Crystal, Case, Functional, Remark, Total electron ionization cross section at 10 eV [Å²], Total electron ionization cross section at 12 eV [Å²], Total electron ionization cross section at 15 eV [Å²], Total electron ionization cross section at 20 eV [Å²], Total electron ionization cross section at 30 eV [Å²], Total electron ionization cross section at 50 eV [Å²]
gaseous ZrPhCl3, name: trichloro(phenyl)zirconium, binary-encounter-Bethe (BEB) theory on G0W0 levels//ωB97X-D3(BJ), not checked against measurements, 0.123, 0.968, 4.58, 11.2, 20.2, 27.1
gaseous SiBrI2, name: bromodiiodosilyl radical, binary-encounter-Bethe (BEB) theory on G0W0 levels//ωB97X-D3(BJ), not checked against measurements, 0.235, 1.90, 5.50, 10.4, 15.8, 18.7